Formula & Space group & System & Functional & Remark & Result \\
\hline
TaW3S8 & Pmm2 & +2% (010) biaxial strain & GFN1-xTB (tight binding) & - & N(E) within ~0.4 eV of EF 0.294 states/eV per atom; strain energy 9.514 meV per atom; mean in-plane stress σ∥ (positive = tensile) 4.234 GPa \\
Te & C2/m & under 1 GPa & MS2 & doubtful: the k-mesh, or the interpolation on it, may be too coarse & N(E) within ~0.4 eV of EF 0.443 states/eV per atom \\
Ru3Co6Cu5 & P3m1 & - & PBEsol & - & N(E) within ~0.4 eV of EF 0.986 states/eV per atom; spin polarization ratio near the Fermi energy -20.99 %; maximum spin magnetic moment on a single atom 1.597 μB \\
ordered Hf0.5Zr0.5Ge & Pmmn & - & PBE & - & N(E) within ~0.4 eV of EF 0.435 states/eV per atom \\
SrFeCO2 & P4/mmm & spins ferromagnetic & LDA & - & N(E) within ~0.4 eV of EF 0.451 states/eV per atom; spin polarization ratio near the Fermi energy -24.93 %; maximum spin magnetic moment on a single atom 1.991 μB \\
fcc Ni & - & non-spin-polarized & r2SCAN & doubtful & N(E) within ~0.4 eV of EF 2.054 states/eV per atom \\
NbCoAl & Amm2 & - & PBEsol & - & N(E) within ~0.4 eV of EF 0.946 states/eV per atom \\
ordered TiGe0.5Si1.5 & P2/c & +3% (001) biaxial strain & r2SCAN & - & N(E) within ~0.4 eV of EF 0.341 states/eV per atom; strain energy 21.68 meV per atom; mean in-plane stress σ∥ (positive = tensile) 7.404 GPa \\